DFT results

Q: What does DFT (r2SCAN) give for Ga3Dy (P63/mmc, #194)?
A: The heat of formation is -0.58 eV atom⁻¹.

Q: What does DFT (r2SCAN) give for CuPd3Ba2Sb4 (P-4m2, #115)?
A: The heat of formation is -0.79 eV atom⁻¹.

Q: What does r2SCAN+rVV10 give for AlLiBr4 (P-42c, #112)?
A: The heat of formation is -1.43 eV atom⁻¹.

Q: What does DFT (r2SCAN) give for Cu2TlCs2F7 (I4/mmm, #139)?
A: The heat of formation is -2.24 eV atom⁻¹.

Q: What does r2SCAN+U give for Co2CeCs2O6 (R-3m, #166)?
A: The heat of formation is -1.96 eV atom⁻¹.

Task: estimate the DFT (r2SCAN) result for Nb4CoSe8 (P63/mmc, #194).
Answer: heat of formation -0.96 eV atom⁻¹

Task: estimate the DFT (r2SCAN) result for ZnAg4Ca (Pmma, #51).
Answer: heat of formation -0.13 eV atom⁻¹

Q: What does r2SCAN+U give for PaMnBeO5 (C2/c, #15)?
A: The heat of formation is -3.05 eV atom⁻¹.